Computed values

## zinc-blende gallium arsenide, H interstitial complexed with a Si dopant on a Ga site, charge +1, spin 1/2, about C3v symmetry, nucleus: Ga with 4 As at 2.44 to 2.46 Å, 6.8 Å from the atom with the most spin, mean of 3 alike
PBEsol on HSE06 geometries results
remark: this charge is never the stable one; the isotropic part lacks core polarization
isotropic ⁶⁹Ga hyperfine coupling a: 30.9 MHz
axial ⁶⁹Ga hyperfine coupling b (A∥ = a + 2b): 1.62 MHz

## reaction Al(Me-amd)Cl* → AlCl* + Me-amd* on Al-terminated NiAl(100), Me-amd: N,N'-dimethylacetamidinate
harmonic transition-state theory on RPBE//rev-vdW-DF2 results
log10 of the forward rate constant in s⁻¹ (200 °C): 8.6
log10 of the forward rate constant in s⁻¹ (300 °C): 9.6
log10 of the forward rate constant in s⁻¹ (400 °C): 10.2

## a-In-Ga-Zn-O (In:Ga:Zn = 1:2:1) containing an O_i defect, at a site where it rests at charge 0 as a peroxide ion, with O bonded to Ga at 1.87 Å, Zn at 2.22 Å, and O bonded to Zn at 1.96 Å, In at 2.15 Å
HSE06 (relaxed in HSE06) results
remark: a learned potential made the glass; not checked against measurements, and a related check on crystals missed; one site in one model; includes a lasting rearrangement of the glass
effective correlation energy U: -0.69 eV

## alpha-quartz SiO2 (space group P3221), S on O's site next to interstitial Na, charge 0, spin 1/2, about C1 symmetry, nucleus: Si with 3 O at 1.69 to 1.73 Å and 1 S at 2.24 Å, with the most spin
r²SCAN on HSE06 geometries results
net spin on the atom (in its Voronoi cell): 0.602 electrons

## zinc-blende GaP (space group F-43m), Te on P's site next to a vacancy of Ga, in its lowest form at each charge
r2SCAN results
remark: not checked against measurements
lowest principal value of the elastic dipole (positive if it expands the crystal) (charge -1, Fermi level at the valence band top): -3.0 eV
middle principal value of the elastic dipole (positive if it expands the crystal) (charge -1, Fermi level at the valence band top): 0.9 eV
highest principal value of the elastic dipole (positive if it expands the crystal) (charge -1, Fermi level at the valence band top): 3.5 eV

## hexagonal 4H-SiC(11-20), initially bare, with H adsorbed at 1.9 per nm², 1.07 nm² cell
HSE06//r²SCAN+rVV10 results
remark: r2SCAN+rVV10 missed its lab check on level shifts
highest occupied level of the slab's upper half (relative to vacuum): -5.79 eV
lowest unoccupied level of the slab's upper half (relative to vacuum): -4.20 eV

## Cu (space group Fm-3m), cleavage through a sheet of interstitial B in the (100) plane, 3.92 B per nm² or 1 per 4 primitive cells of the plane, neutral cell, cut between atomic planes 1.79 Å apart, with B in the crystal before cleaving
r2SCAN results
Bader charge of B: -0.22 e
shortest B-Cu distance: 1.91 Å

## the reaction HCOOH* → COOH* + H* on Rh(211) precovered with 1.7 (Cp) per nm², 1.78 nm² cell
optB88-vdW//rev-vdW-DF2 results
remark: the same calculation in rev-vdW-DF2 missed its lab check on clean surfaces' barriers; the barrier may be too high, as the path starts above the reactants' lowest state; the layer rearranges into a higher form than its reference, and a lower one may exist; the search may have missed a lower arrangement of the layer; any barrier to entering the layer is left out; the saddle is mainly another motion than the bond's breaking
energy of the transition state relative to the gas-phase reactant: -0.52 eV

## amorphous In-Ga oxide (In:Ga = 1:2), Ga atom (bonded to 4 O; 3.26 Å from the defect) at an O vacancy with two H 3.5 and 4.1 Å away (charge 0; as two H on metals; the missing O was bonded to 1 In and 2 Ga; the metals nearest to the vacant site are Ga at 2.0 Å, In at 2.0 Å, Ga at 2.3 Å, In at 3.0 Å and In at 3.5 Å)
r2SCAN results
remark: such values missed their lab check; a learned potential made the glass
quadrupole coupling C_Q of ⁷¹Ga: -11.2 MHz
field-gradient asymmetry η: 0.68

## amorphous InGaO_x (In/Ga = 2/1), O atom (bonded to 3 In and 1 Ga; 3.67 Å from the defect) at an O vacancy holding one H (charge +1; as H on metal; the missing O was bonded to 4 In; nearest metals In at 2.2 Å, In at 2.2 Å, In at 2.4 Å, In at 2.6 Å and In at 3.6 Å)
HSE06 on r²SCAN geometries results
remark: such values missed their lab check; a learned potential made the glass
quadrupole coupling C_Q of ¹⁷O: -1.37 MHz

## α-aluminum oxide (space group R-3c), Cu interstitial complexed with a C dopant on an O site, charge -1, atom: Cu with 1 C at 1.89 Å, 5 O at 2.02 to 2.32 Å and 2 Al at 2.16 to 2.21 Å, part of the defect
r²SCAN ΔSCF results
remark: such values missed their lab check, which had only other elements
core-level Cu 2p binding-energy shift (relative to Cu on Al's site at charge -2): 1.57 eV
initial-state part of the Cu 2p shift (relative to Cu on Al's site at charge -2): 2.04 eV
final-state (screening) part of the Cu 2p shift (relative to Cu on Al's site at charge -2): -0.47 eV

## bare monoclinic ZrO2(-111), Cl atom (bonded to Ti, and to Zr of the surface; one of 3 alike) of intact adsorbed TiCl4, coverage 0.75 per nm²
HSE06 ΔSCF on r²SCAN+rVV10 geometries results
remark: not checked against measurements
core-level Cl 2p3/2 binding-energy shift (relative to Cl bonded to Ti in gaseous TiCl4): -1.95 eV